| crystal | system | functional | remark | coverage-induced shift of the transition-state energy from its clean-surface value, both relative to the gas phase [eV] |
|---|---|---|---|---|
| reaction RuCp2* + O* → Ru(Cp)* + cyclo[CH(O)CHCHCHCH]* on Ru(0001) precovered with 5.0 O per nm² | in-plane cell area 1.59 nm² | rev-vdW-DF2 | this method missed its lab check on clean surfaces' barriers; a lower path, on which other bonds change too, may exist; the barrier may be too low, as DFT didn't follow the whole path; the clean surface's value is doubtful; only an estimate, as no saddle converged; the clean surface's cell may differ in width | 1.32 |
| the reaction Mo((CH3)3CN)2(N(CH3)2)2* → Mo((CH3)3CN)(N(CH3)2)2* + (CH3)3CN* on Mo(110) precovered with 9.1 O per nm² | 1.75 nm² cell | optB88-vdW//rev-vdW-DF2 | the same calculation in rev-vdW-DF2 missed its lab check on clean surfaces' barriers; the clean surface's cell may differ in width | 1.57 |